First-principles data

crystal & system & theory & remark & result \\
\hline
HfCl$_4$ adsorbate on a hydroxylated monoclinic HfO$_2$(001) surface with a bridging OH coverage of 7.6 per nm² & coverage 0.95 per nm², intact & RPA+rSE@PBEsol//r2SCAN+rVV10 & not checked against measurements; partly dissociated, with a bond stretched by over 18% & adsorption energy (negative if bound) -2.95 eV \\
SF$_4$ on clean Si(100)-p(2×2) with buckled dimers & coverage 0.85 per nm², intact & HSE06-D3//r2SCAN+rVV10 & the same calculation in r2SCAN+rVV10 missed its lab check; at best metastable, as a reacted form is lower in r2SCAN+rVV10 & adsorption energy (negative if bound) -0.59 eV \\
AsH$_3$ adsorbed on amorphous SiO$_2$ functionalized with Si-CH$_3$ groups at 4.1 per nm² & coverage 0.69 per nm², intact & ωB97M-V//r2SCAN+rVV10 & not checked against measurements; one small patch, and a learned potential made the glass & adsorption energy (negative if bound) -0.33 eV \\
atomic O adsorbed on the clean InAs(110) surface & coverage 0.64 per nm² & rev-vdW-DF2//r2SCAN+rVV10 & the same calculation in r2SCAN+rVV10 missed its lab check; a bond of the surface opens & adsorption energy (negative if bound) -4.39 eV; adsorption energy (against half a free O2 molecule) -1.31 eV \\
CF/α-Al$_2$O$_3$(0001) adsorption system, bare surface & coverage 0.73 per nm², intact & RPBE-D3//r2SCAN+rVV10 & not checked against measurements; at best metastable, as a reacted form is lower in r2SCAN+rVV10 & adsorption energy (negative if bound) -1.48 eV \\
MoOI$_4$/Mo(321) & - & rev-vdW-DF2 & this method missed its lab check; some starts fell apart, so it may be short-lived & adsorption energy (negative if bound) -8.48 eV; formation energy (against Mo(s), HI(g), H2O(g) and H2(g)) -9.46 eV \\
AlMe3 adsorbed on Si0.5Ge0.5(100)-(2×1), with one Cl on each dimer atom & coverage 0.82 per nm², intact & rev-vdW-DF2//r2SCAN+rVV10 & not checked against measurements; one random arrangement of the alloy; counts from the monomer, though the vapour can be largely dimers; at best metastable, as a reacted form is lower in r2SCAN+rVV10 & adsorption energy (negative if bound) -0.37 eV \\
N$_2$H$_4$ on an isolated monolayer of MoS$_2$ & coverage 0.72 per nm², intact & rev-vdW-DF2//r2SCAN+rVV10 & not checked against measurements & adsorption energy (negative if bound) -0.26 eV \\
CH$_3$CH$_2$NHCH$_3$/Ru(10$\bar{1}$5) & - & rev-vdW-DF2 & this method missed its lab check & adsorption energy (negative if bound) -1.77 eV; formation energy (against CH4(g), NH3(g) and H2(g)) 0.67 eV \\
BuPO3H2 adsorbed on bare TiN(100) & coverage 0.56 per nm², intact & rev-vdW-DF2 & the same calculation in r2SCAN+rVV10 missed its lab check; at best metastable, as a reacted form is lower in r2SCAN+rVV10 & adsorption energy (negative if bound) -1.49 eV \\